We ran rVV10 on orthorhombic ordered W0.5Mo0.5(100) (Cmmm) (11.1 Å film) and found that its computed energy gap is 0.00 eV. We ran r2SCAN+rVV10 on orthorhombic VWSi4(010) (Cmmm) (3.9 Å film) and found that its computed energy gap is 0.00 eV.